Calculated properties

crystal; symmetry; system; functional; result
monoclinic Sn2PtS4Se2; C2/m, No. 12; biaxially strained by -1% in the (100) plane; PET-OMat-S+D3(BJ) (machine-learned potential); "energy difference ΔE with respect to the unstrained lattice 0.957 meV per atom; direction-averaged in-plane stress σ_ip (positive for tension) -0.705 GPa"
monoclinic AlB3N4; Pm, No. 6; uniaxially strained by -1% along [001]; r2SCAN+rVV10; "energy difference ΔE with respect to the unstrained lattice 1.003 meV per atom; applied uniaxial stress (σ > 0 for tension) -3.590 GPa"
monoclinic K4HClBr2; P2/m, No. 10; biaxially strained by +1.5% in the (001) plane; DFT (r2SCAN); "energy difference ΔE with respect to the unstrained lattice 1.084 meV per atom; direction-averaged in-plane stress σ_ip (positive for tension) 0.356 GPa"
trigonal indium aluminum nitride InAl2N3; P-3m1, No. 164; +3% uniaxial deformation along [1-100], cell otherwise fixed; PET-OMat-S (machine-learned potential); "energy difference ΔE with respect to the unstrained lattice 11.66 meV per atom; applied uniaxial stress (σ > 0 for tension) 12.04 GPa"